compound & symmetry & system & method & remark & result \\
\hline
Ta2NbV3N6 & P-6 & - & LAK & - & D(E) averaged from about 0.4 eV below to about 0.4 eV above E_F 0.180 states/eV per atom \\
fluorite-type lutetium dihydride & #225 & neutral Cᵢ defect, 24-atom supercell & PBEsol & - & D(E) averaged from about 0.4 eV below to about 0.4 eV above E_F 0.130 states/eV per atom \\
Fe₂Ni₃Zn & #123 & Pt_Ni defect (site 2 of 4), dopant: Pt, 16.7% & WC & doubtful & D(E) averaged from about 0.4 eV below to about 0.4 eV above E_F 0.806 states/eV per atom; spin polarization P close to the Fermi level -16.66 %; net magnetic moment of the simulation cell (spin only) 6.581 μB; maximum spin magnetic moment on a single atom 2.695 μB \\
CoAuAs2S2 & P21 & - & PBE & - & D(E) averaged from about 0.4 eV below to about 0.4 eV above E_F 0.520 states/eV per atom \\
Ti₃PdSi₄ & #6 & Bi_Si defect (site 4 of 4), dopant: Bi, 12.5% & TPSS & - & D(E) averaged from about 0.4 eV below to about 0.4 eV above E_F 0.594 states/eV per atom \\
MoTaS₂Se₂ & #187 & - & PBE+D3(BJ) & doubtful & D(E) averaged from about 0.4 eV below to about 0.4 eV above E_F 0.397 states/eV per atom \\
MnCoP & Pnma & - & PBEsol & - & D(E) averaged from about 0.4 eV below to about 0.4 eV above E_F 0.540 states/eV per atom; spin polarization P close to the Fermi level -15.52 %; maximum spin magnetic moment on a single atom 2.579 μB \\
AgCuAl6 & Pmmm & - & SCAN & doubtful & D(E) averaged from about 0.4 eV below to about 0.4 eV above E_F 0.295 states/eV per atom \\
NiSi2 & Fm-3m & Mn substituting for Ni, 1 in 8 & PBE & - & D(E) averaged from about 0.4 eV below to about 0.4 eV above E_F 0.267 states/eV per atom \\
ordered Ba₀.₅Ca₀.₅Pd₂As₂ & #139 & - & r2SCAN & - & D(E) averaged from about 0.4 eV below to about 0.4 eV above E_F 0.385 states/eV per atom; energy of mixing ΔE_mix (reference states: BaPd₂As₂ and CaPd₂As₂, both in space group P4/mmm) 25.30 meV/atom \\
PdCoOS & R3m & N substituting for O, 1 in 7 & PBEsol & - & D(E) averaged from about 0.4 eV below to about 0.4 eV above E_F 0.575 states/eV per atom \\
Cu₃Zn₃P₄ & #215 & S_P defect, dopant: S, 25% & revTPSS & - & D(E) averaged from about 0.4 eV below to about 0.4 eV above E_F 0.363 states/eV per atom \\
ordered W₀.₂₅Mo₀.₇₅N & #187 & O_N defect (next to 6 Mo), site fraction 1/16 & LDA & - & D(E) averaged from about 0.4 eV below to about 0.4 eV above E_F 0.428 states/eV per atom \\
Ti₄Co₇Ge₆ & #229 & neutral Ge_Co defect (4-fold site), 34-atom supercell & PBE & - & D(E) averaged from about 0.4 eV below to about 0.4 eV above E_F 0.726 states/eV per atom \\
TaMoTe₄ & #187 & neutral V_Ta defect, 24-atom supercell & r2SCAN+rVV10 & - & D(E) averaged from about 0.4 eV below to about 0.4 eV above E_F 0.261 states/eV per atom \\
Pt5S2Se8 & P-3m1 & neutral Pt interstitial, 45-atom cell & LDA & - & D(E) averaged from about 0.4 eV below to about 0.4 eV above E_F 0.313 states/eV per atom \\
1T-TiSe2 & P-3m1 & under -3.6% of biaxial strain in the (0001) plane & r2SCAN+rVV10 & - & D(E) averaged from about 0.4 eV below to about 0.4 eV above E_F 0.289 states/eV per atom \\
TiNbRu₄Al₂ & #166 & Zn_Al defect, dopant: Zn, 25% & PBEsol & doubtful & D(E) averaged from about 0.4 eV below to about 0.4 eV above E_F 0.576 states/eV per atom \\
Au2CuSn3 & P-3m1 & Ag substituting for Au (next to 2 Cu and 6 Sn), 25% Ag & PBEsol & - & D(E) averaged from about 0.4 eV below to about 0.4 eV above E_F 0.348 states/eV per atom \\
SrCo₂As₂ & #139 & Cu_Co defect, site fraction 1/10 & PBE & - & D(E) averaged from about 0.4 eV below to about 0.4 eV above E_F 0.748 states/eV per atom; spin polarization P close to the Fermi level 3.50 %; net magnetic moment of the simulation cell (spin only) 5.289 μB; maximum spin magnetic moment on a single atom 0.586 μB \\
Mo₃TaS₆Se₂ & #156 & neutral Se_S defect (site 1 of 6), 36-atom supercell & GFN1-xTB (tight binding) & doubtful: it relaxed to a cell whose proportions differ from the given one's by over 8% & D(E) averaged from about 0.4 eV below to about 0.4 eV above E_F 0.218 states/eV per atom \\
Ge2PbC3 & P3m1 & neutral Ge vacancy (site 2 of 2), 24-atom cell & r2SCAN & - & D(E) averaged from about 0.4 eV below to about 0.4 eV above E_F 0.268 states/eV per atom \\
Al₂Co & #164 & - & AM05 & - & D(E) averaged from about 0.4 eV below to about 0.4 eV above E_F 0.672 states/eV per atom; spin polarization P close to the Fermi level -7.86 %; maximum spin magnetic moment on a single atom 0.286 μB \\
ZrSi2 & Cmcm & neutral Zr vacancy, 30-atom cell & PBEsol & - & D(E) averaged from about 0.4 eV below to about 0.4 eV above E_F 0.237 states/eV per atom \\